[HSE06 hybrid DFT] AgTaP2O8 in C2/m: computed Eg (direct) = 3.91 eV, computed SOC-corrected band gap = 3.75 eV, computed lowest direct energy gap with spin–orbit effects = 3.80 eV
[HSE06 hybrid DFT] DyYN2 in P4/mmm (remark: 4f levels left out): computed Eg (direct) = 0.97 eV
[r2SCAN+U+rVV10] indium titanium iodide InTi2I6 in C2: computed Eg (direct) = 0.72 eV, computed SOC-corrected band gap = 0.64 eV
[HSE06 hybrid DFT] K3NaFe2O8 in P-3m1: computed Eg (direct) = 3.45 eV